DFT results

In₂AlGaN₃Sb in No. 6 by HISS → volume per atom 16.5 Å^3/atom
CsAcF₄ in No. 123 by GGA-PBEsol → ΔEf -3.74 eV atom⁻¹
MgScCu₂ in No. 194 by GGA-PBEsol → volume per atom 16.3 Å^3/atom
Fr2MgH4 in I4/mmm by SOGGA → incompressibility 18 GPa
L11 PtCu in No. 166, at 6 GPa by GGA-PBEsol → calculated VBM–CBM gap 0.00 eV
MgCu2ZnGa2 in P-3m1 by HSE → lowest zone-center optical phonon frequency (negative if imaginary) 63.10 cm^-1
PbSe in P21/m, at 1.5 GPa by TASK → calculated Eg (direct) 1.021 eV; vs observed: PbSe (rocksalt, Fm-3m) at ambient pressure: smallest direct gap 0.29 eV (300 K, direct)
CaAu₄ZnIn in No. 119 by r²SCAN → DOS near EF (about ±0.2 eV) 0.354 states/eV per atom
KNa2TlBrCl3 in Pm, +1.5% biaxial strain in the (001) plane by GGA-PBEsol → lowest zone-center optical phonon frequency (negative if imaginary) 46.64 cm^-1
CaTi₂Ir₂ in No. 139, at 5 GPa by r²SCAN → DOS near EF (about ±0.2 eV) 0.765 states/eV per atom
MoB₃ in No. 166, (0001)-plane biaxial strain: +0.8% by CHGNet 0.3.0 (machine-learned potential) → volume per atom 9.4 Å^3/atom
Cu₄SnPbTe₆ in No. 8 by HSE → volume per atom 29.4 Å^3/atom
Cd2Hg2SeS2Te in Pm by Stillinger-Weber (force field) (remark: without LO-TO splitting) → highest phonon wavenumber at q = 0 (without LO–TO splitting) 355 cm^-1
SrCaNI in P-3m1, -1.5% biaxial strain in the (0001) plane, other dimensions held by WC → calculated VBM–CBM gap 2.03 eV
Zn₂Hg₃Te₅ in No. 119 by GGA-PBEsol (remark: without LO-TO splitting) → highest phonon wavenumber at q = 0 (without LO–TO splitting) 179 cm^-1
Al₄NP₃ in No. 160 by r²SCAN → crystallographic density Dx 2.499 g/cc, average distance from each atom to its closest neighbor 2.187 Å, unit-cell parameter a 3.686 Å, cell length c 36.39 Å, first-shell ⟨d⟩ at the Al site 2.257 Å